Calculated properties

reconstructed bare m-HfO2 (001), with O swapped for 2 Cl at 2.8 nm⁻², recoil ejection of HfCl2 from the surface, kick along the outward normal to the entire HfCl2 group with the ligands it shares with neighbours, 3 Hf–O and 2 Cl–Hf surface bonds, Hf 2.27 Å beneath the top atom, cell area 1.06 nm², 0 K
functional: HSE06 on r2SCAN geometries
remark: not checked against measurements
frozen-fragment dissociation energy for loss of neutral HfCl2: 14.70 eV

surface formed when 1.6 O atoms per nm² are added to clean Ge(100) with p(2×2) dimer buckling, recoil ejection of Ge from the surface, kick along the outward normal to Ge, 3 Ge-Ge and 2 Ge-O bonds to the surface, 0.82 Å below the highest atom, 1.28 nm² cell at 0 K
functional: r²SCAN
remark: this method missed its lab check on differences between elements' cohesive energies
unrelaxed binding energy of Ge (cost of removal as a neutral atom, all atoms fixed): 7.84 eV

surface formed when 16.9 F atoms per nm² are added to clean Si(100) with p(2×2) dimer buckling, recoil ejection of F from the surface, outermost F atom with 1 F-Si bond to the surface, recoil along the outward surface normal, 1.18 nm² cell, 0 K
functional: r²SCAN
remark: this method missed its lab check on differences between elements' cohesive energies
unrelaxed binding energy of F (cost of removal as a neutral atom, all atoms fixed): 6.69 eV

rearranged form of amorphous InGaZnO4 with OH, then modified (OH replaced by Cl: 6.9 per nm²), recoil ejection of ZnCl from the surface, kick along the outward normal to the group ZnCl as a whole with ligands that it shared with its neighbours, which has 3 Zn-O, 1 Zn-Cl and 2 Cl-Zn bonds to the surface and whose Zn lies 1.70 Å below the highest atom, 1.16 nm² cell at 0 K
functional: PBEsol on r2SCAN geometries
remark: not checked against measurements; a learned potential made the glass
frozen-fragment dissociation energy for loss of neutral ZnCl: 8.39 eV

chlorinated α-Al2O3(0001), with 5.1 terminal Cl and 5.1 bridging OH per nm², recoil ejection of OH from the surface, kick along the outward normal to the group OH as a whole, which has 3 O-Al bonds to the surface and whose O lies 2.63 Å below the highest atom, 1.37 nm² cell at 0 K
functional: PBEsol on r2SCAN geometries
remark: not checked against measurements
frozen-fragment dissociation energy for loss of neutral OH: 7.10 eV

Si0.5Ge0.5(100)-(2×1):H, one H per dimer atom, with an Cl areal density of 6.5 nm⁻² replacing H, recoil ejection of SiCl from the surface, SiCl recoiling as a unit along the outward normal, bound to the surface by 3 Si–Ge bonds, its Si initially 2.03 Å below the uppermost atom, 1.22 nm² supercell at 0 K
functional: HSE06 on r2SCAN geometries
remark: not checked against measurements
frozen-fragment dissociation energy for loss of neutral SiCl: 5.65 eV

initially clean Mo(110) surface with N at a coverage of 4.8 × 10¹⁴ cm⁻², recoil ejection of N from the surface, nitrogen at the very top of the slab, attached through 3 N–Mo bonds, recoiling perpendicularly outward, 0 K, 0.84 nm² cell
functional: r2SCAN+rVV10 on r2SCAN geometries
remark: the same calculation in r2SCAN missed its lab check on differences between elements' cohesive energies
unrelaxed binding energy of N (cost of removal as a neutral atom, all atoms fixed): 7.26 eV

initially bare Al(100), then modified (added F: 3.1 per nm²), recoil ejection of F from the surface, kick along the outward normal to the F atom, which has 1 F-Al bond to the surface and is outermost, 1.27 nm² cell at 0 K
functional: r²SCAN
remark: this method missed its lab check on differences between elements' cohesive energies
unrelaxed binding energy of F (cost of removal as a neutral atom, all atoms fixed): 7.02 eV

bare MgO(100) modified by 2:1 F-for-O replacement (11.4/nm²), recoil ejection of Mg from the surface, Mg sitting 0.45 Å below the top atom, 5-fold coordinated to substrate F, kicked straight out along the normal, lateral cell area 1.41 nm², 0 K
functional: RPBE on r2SCAN geometries
remark: not checked against measurements
unrelaxed binding energy of Mg (cost of removal as a neutral atom, all atoms fixed): 11.81 eV